First-principles data

Compound & Case & Functional & Remark & Result \\
\hline
methylated amorphous SiO₂ with 2.8 Si-CH₃/nm² and 1.4 OH/nm² (model of SiOCH) & reaction O-H* + Ru(PhEt)(Et-chd) → O-Ru(PhEt)(Et-chd·H)* (Ru(PhEt)(Et-chd) = (1-ethyl-1,4-cyclohexadiene)(ethylbenzene)ruthenium) at a full inhibitor layer of (dimethylamino)trimethylsilane (bound by SiMe3(NMe2) + H* → SiC3H9* + C2H7N; 0.7 per nm²), lateral cell area 1.45 nm², under 10 Pa of gas & transition-state theory on r²SCAN+rVV10 & not checked against measurements; a spectator ligand has slipped on or left its metal; crowded by its periodic images; one patch of a glass that a learned potential made; the slab may have a lower form; with estimated vibrations & Arrhenius activation energy of the surface reaction starting from the adsorbed state at 250 °C 2.13 eV; base-10 logarithm of the Arrhenius A factor for reaction from the adsorbed precursor state in s⁻¹ at 250 °C 12.6; log10 k_fwd (k_fwd in s⁻¹, adsorbed reactant) at 250 °C -7.9; log10 of the forward turnover frequency in s⁻¹ at 250 °C, neglecting the reverse reaction -16.3 \\
clean W(110) surface & reaction MoF6 → MoF5* + F* at a full inhibitor layer of 3-hexyne (bound by hexyne → C6H9* + ½ H2; 3.4 per nm²), lateral cell area 1.48 nm², under 10 Pa of gas & transition-state theory on r²SCAN+rVV10 & not checked against measurements; each molecule is taken to wait as the bound ion; from a constrained structure, not a true saddle; its electronic state is in doubt; the adsorbed precursor is ionized, so this holds only at about one per cell; with estimated vibrations & Arrhenius activation energy of the surface reaction starting from the adsorbed state at 400 °C 0.37 eV; base-10 logarithm of the Arrhenius A factor for reaction from the adsorbed precursor state in s⁻¹ at 400 °C 12.0; log10 k_fwd (k_fwd in s⁻¹, adsorbed reactant) at 400 °C 9.2; log10 of the forward turnover frequency in s⁻¹ at 400 °C, neglecting the reverse reaction 4.1 \\
amorphous Si₃N₄, surface groups: 4.3 NH₂/nm² + 4.3 NH/nm² & reaction benzaldehyde → C7H6O* (in which the surface's Si-N bond parts), lateral cell area 1.16 nm², under 10 Pa of gas & transition-state theory on ωB97M-V//r²SCAN+rVV10 & r2SCAN+rVV10 missed its lab check on sticking probabilities; its edge-sharing tetrahedra may be unusually reactive; one patch of a glass that a learned potential made; the slab has a lower form & Arrhenius activation energy of the surface reaction starting from the adsorbed state at 250 °C 1.21 eV; log10 k_fwd (k_fwd in s⁻¹, adsorbed reactant) at 250 °C -0.6; log10 of the rate constant of the reverse reaction in s⁻¹ at 250 °C -3.9; log10 of the forward turnover frequency in s⁻¹ at 250 °C, neglecting the reverse reaction -6.4 \\
clean Ru(0001) surface & reaction Ru(tmm)(CO)3 → C7H5O3Ru* + H* (by C-H scission; Ru(tmm)(CO)3 = tricarbonyl(trimethylenemethane)ruthenium) at a full inhibitor layer of pentanenitrile (bound by BuCN → C5H8N* + ½ H2; 2.5 per nm²), lateral cell area 1.57 nm², under 10 Pa of gas & transition-state theory on r²SCAN+rVV10 & not checked against measurements; with estimated vibrations & Arrhenius activation energy of the surface reaction starting from the adsorbed state at 250 °C 0.94 eV; base-10 logarithm of the Arrhenius A factor for reaction from the adsorbed precursor state in s⁻¹ at 250 °C 12.5; log10 k_fwd (k_fwd in s⁻¹, adsorbed reactant) at 250 °C 3.4; log10 of the rate constant of the reverse reaction in s⁻¹ at 250 °C 8.4; log10 of the reactive sticking probability at 250 °C -8.3 \\